bare hexagonal La2O3(0001), ordered monolayer of C6H6O (R-OH → RO* + H*, R = phenyl, H* on a surface anion), 2.99 molecules per nm², 2 per cell by BEEF-vdW on rev-vdW-DF2 geometries (remark: this kind of calculation missed its lab check; such changes were mostly too negative; includes a rearrangement of the surface) -> Φ_coated − Φ_uncoated (step in E_vac at zero band bending) -0.42 eV
the aqueous cleavage of the Si-Si bond of SiH(SiH3)2-SiH3 (a cluster model of silicon) by OH⁻, 4 further explicit waters, etchant at 1 mol/L, associative path by ωB97M-V/C-PCM//B3LYP-D4 (remark: this method missed its lab check) -> ΔG_RC relative to isolated reactants (T = 25 °C) 39.0 kJ mol⁻¹, Gibbs free energy of the first transition state (Si-O bond formation) relative to the separated reactants at 25 °C 44.4 kJ mol⁻¹, relative Gibbs energy of intermediate 1 (adduct, 25 °C, separated reactants = 0) 36.0 kJ mol⁻¹, free energy of the Si–Si cleavage transition state TS2 at 25 °C relative to the reactants at infinite separation 54.8 kJ mol⁻¹, Gibbs free energy change at 25 °C from the separated reactants to the second intermediate, with the bond broken and a new group bonded to the central atom 44.5 kJ mol⁻¹, ΔG‡ for H transfer via TS3 measured from the separated reactants at 25 °C 44.9 kJ mol⁻¹
the reaction Ir(C2H4)2(acac)* → Ir(C2H4)2* + acac* on Ir(111) precovered with 6.2 CH3 per nm², 1.61 nm² cell, acac: acetylacetonate by optB88-vdW//rev-vdW-DF2 (remark: the same calculation in rev-vdW-DF2 missed its lab check on clean surfaces' barriers) -> activation energy (E_a) relative to the adsorbed reactant state 1.77 eV, transition-state energy relative to the gas-phase reactant 0.79 eV
reaction MoHCp2* → MoH(Cp)* + (Cp)* on Si-terminated Mo5Si3(110) by rev-vdW-DF2 (remark: this method puts whole depositions too far uphill) -> ΔE_r (each adsorbed species calculated separately) -0.97 eV
N on O's site with added H near the interface of amorphous Al2O3 on amorphous InGaZnO4, 2.7 Å into the amorphous Al2O3 from interface 1 by TASK (remark: one site in one model; one charge is only metastable; the glass itself may hold the carrier; the passivant doesn't stay bonded at the defect; includes a wider rearrangement of the stack; the same calculation in HSE06 missed its lab check) -> ε(+2/+1) − E_VBM, a-InGaZnO4 0.18 eV
clean Si0.25Ge0.75(001)-2×1, band of the wag of AsH2 bonded to Si (one mode per cell) at the reacting site after the step AsH3(g) → AsH2* + H* (at the two atoms of one dimer (bare Si and bare Si)), 2.5 nm² cell by r²SCAN+rVV10 (remark: not checked against measurements; the product may have lower forms) -> per-cell infrared absorption intensity for light polarized normal to the surface 5.1 km/mol
an O vacancy holding one H in amorphous In-Ti oxide (In:Ti = 5:1), charge +1, with H bonded to In at 1.81 Å, In at 2.26 Å, and 2.43 Å from the nearest O by r2SCAN (remark: a learned potential made the glass; this method's wavenumbers just missed their lab check) -> ω_max of H (harmonic) 1474 cm-1, Bader charge on H -0.44 e
Si–C cleavage reaction Si(OSiH3)2(OH)–CH3 + F⁻ + NH4⁺ in water (cluster model of low-k OSG), 3 additional explicit water molecules, 1 M preassociated etchant, direct pathway without adduct formation by LC-ωPBE-D3(BJ)/SMD//B3LYP-D4 (remark: this method missed its lab check) -> ΔG_RC relative to isolated reactants (T = 25 °C) 20.1 kJ mol⁻¹, relative free energy of the transition state with respect to the separated reactants, Si-F forms, Si-C breaks and H transfers, 25 °C 185.3 kJ mol⁻¹, free energy of the product complex with respect to the isolated reactants at 25 °C -53.2 kJ mol⁻¹
α-Ga2O3:Hf (R-3c) with Hf_Ga on 6.25% of Ga sites, 2.6×10²¹ cm⁻³, neutral dopants on a regular lattice, r2SCAN cell of the dopant-free crystal, SOC off by r2SCAN (remark: the same calculation in HSE06 missed its lab check) -> Fermi energy E_F above the valence-band maximum (VBM) 5.429 eV, electron optical effective mass 0.584 m_e, unscreened Drude plasma energy 2.47 eV
amorphous gallium-zinc oxide (1:2 Ga:Zn), H atom (neighbours Ga at 1.58 Å (which has 3 O), Zn at 1.89 Å (3 O); nearest O at 2.60 and 2.63 Å) at an O vacancy holding one H (charge -1; as H on metal; the missing O was bonded to 2 Ga and 1 Zn; nearest metals Zn at 1.8 Å, Ga at 1.9 Å, Ga at 2.1 Å, Zn at 2.7 Å and Ga at 3.4 Å) by LAK on r²SCAN geometries (remark: such values missed their lab check, which had only other elements; a learned potential made the glass; metals trap two of the electrons, and in HSE06 such forms are almost never as stable as charge +1) -> quadrupolar coupling C_Q(²H) 0.079 MHz, EFG asymmetry parameter η 0.19
monoclinic HfO2 (P21/c, no. 14), interstitial Mo, Δμ_i = 0 for all elements, relative to the elemental phases by HSE06 (remark: a lower state may be missing; a hybrid suits this metal reservoir poorly; not checked against measurements) -> defect formation energy ΔH_D,q (q = -1, E_F = E_V) 11.45 eV, defect formation energy ΔH_D,q (q = -2, E_F = E_V) 16.84 eV
Re at the Cu(111)/TaN(0001) coincidence interface with N-terminated WC-type TaN, areal solute density 1/0.66 nm⁻², commensurate 4:3 surface cells, θ = 30°, ε(TaN) = -0.6%, -0.6% by r2SCAN (remark: not checked against measurements; an idealized interface, with no sites tried inside the TaN; the fracture surfaces are metastable) -> free-surface segregation energy of a solute from a substitutional site in bulk Cu to the TaN fracture surface (negative if bound) -1.40 eV
Ti(CH3CH(CH3)O)3(SiH3) + CH3CH(CH3)OH product channel of the gas-phase Ti(CH3CH(CH3)O)4 + SiH4 reaction by ωB97X-D3(BJ) -> Ti–Si internuclear separation for the new bond in the first-listed product 2.54 angstrom, BO_Mayer(Ti–Si) of the new bond in product 1 0.88, charge on Ti in the first product from Hirshfeld population analysis 0.49 e, length of the newly formed H–O bond in the second product 0.96 angstrom, Mayer bond order (MBO) of the newly formed H–O bond in the second product 0.98
reaction Zr(cyclo[C(CH2)CHCHCHCH])(CH3O)(MeCp)(CH3)* → Zr(CH3O)(MeCp)(CH3)* + cyclo[C(CH2)CHCHCHCH]* on Si-terminated ZrSi2(021) (axes c < a < b) by optB88-vdW//rev-vdW-DF2 (remark: the same calculation in rev-vdW-DF2 missed its lab check) -> activation energy (E_a) relative to the adsorbed reactant state 1.43 eV
SiC (P63mc), N on C's site at the Si core of the basal 90° Shockley partial, 4H polytype, Burgers vector 1/3⟨1-100⟩, line along ⟨11-20⟩, glide plane (0001), core structure: glide set, with the single-period reconstruction, one defect per 12.3 Å of line by dielectric-dependent r²SCAN hybrid on r²SCAN geometries (remark: the same calculation in r2SCAN missed its lab check in Si; the clean core has a lower form, which was corrected for) -> defect–dislocation binding energy for q = +1, positive for attraction 0.27 eV
bixbyite In2O3, Ir incorporated on the In sublattice, charge +2, spin 1, on the In site with 6 O at a mean 2.18 Å, about Ci symmetry, nucleus: Ir with 6 O at 1.90 to 2.02 Å, part of the defect and with the most spin by DD-PBE0 on HSE06 geometries (remark: transition-metal guests' couplings missed their lab check; much of the isotropic part may be the PAW potential's error; the PAW potential made test molecules' isotropic parts too large; the orbital term is left out, and may be large; the isotropic part lacks core polarization) -> ¹⁹³Ir isotropic hyperfine coupling constant A_iso -76.4 MHz